Calculated properties

(2×1)-reconstructed Si0.5Ge0.5(100) surface with every dimer atom capped by a single H, after adsorbing 19.6 × 10¹⁴ O atoms/cm², 1.23 nm² surface cell
functional: HSE06//r²SCAN+rVV10
remark: a rebuilt layer, which a real surface needn't reach; one random arrangement of the alloy; r2SCAN+rVV10 missed its lab check on level shifts
local LUMO energy in the slab's upper half (vacuum level as zero): -3.91 eV

In5/Ag(111), unreacted adsorbed state
functional: RPBE
remark: the same calculation in r2SCAN+rVV10 missed its lab check; a larger cell may hold a lower, longer shape
heaped or upright minus flat-lying energy difference: 0.32 eV

vanadium aluminum carbide (P63/mmc), vacancy-assisted Ni migration, on the Al sublattice, in a pair with one Al vacancy
functional: PBEsol on r²SCAN geometries
remark: the same calculation in r2SCAN missed its lab check; diffusion in real samples may be far faster
Q with thermal equilibrium vacancies (relative to bulk Al): 3.92 eV

Si–Si bond cleavage in the SiGe cluster model Si(OH)3-Si(SiH3)2GeH3 by F⁻ in aqueous solution, 3 additional explicit water molecules, 1 M etchant, associative mechanism
functional: ωB97M-V/SMD//B3LYP-D4
remark: this method missed its lab check
ΔE‡_elec(gas) contribution to ΔG‡ (25 °C): -134.0 kJ/mol
continuum solvation correction ΔΔG_solv to the free-energy barrier at 25 °C: 85.4 kJ/mol
ZPE contribution to ΔG‡ at 25 °C: 19.0 kJ/mol
thermal enthalpy contribution to the Gibbs free energy of activation at 25 °C: -6.5 kJ/mol
activation entropy term −TΔS‡ at 25 °C: 72.7 kJ/mol